1. AgGeSiAsP2 (P1): r²SCAN formation energy -0.05 eV/atom